First-principles data

ordered Mg0.25Zn0.75O [Cm], magnesium-site vacancy (V(Mg)) | r²SCAN with HSE06 band edges (remark: further charges may be stable) | zero-phonon transition energy for electron capture by the q = -1 defect: 1.28 eV | relaxation energy for electron capture in charge state -1: 0.69 eV | average vibrational quantum for electron capture by a centre of charge -1: 56 meV | S (Huang–Rhys, lower bound) for e⁻ capture at q = -1: 12.5 | classical barrier for nonradiative electron capture in the -1 charge state: 0.12 eV | vertical emission energy for radiative electron capture by the -1 state: 0.58 eV